am-InGaZnO4, O atom (bonded to 2 In, 1 Ga and 1 Zn; 3.15 Å from the defect) at an O vacancy holding two H (charge +2; as one H on metal and a hydroxyl; the missing O was bonded to 3 In and 1 Ga; nearest metals In at 2.1 Å, In at 2.2 Å, Ga at 2.3 Å, In at 2.4 Å and Ga at 3.4 Å)
functional: r2SCAN
remark: not checked against measurements; a learned potential made the glass; without the cell's charged background, about 0.2 eV higher per unit of positive charge; with the core hole its sign may differ
O 1s binding energy shift without final-state effects, relative to the O average in the defect-free film: 0.86 eV
O 1s binding energy shift without final-state effects, relative to the same atom in the absence of the defect: 0.18 eV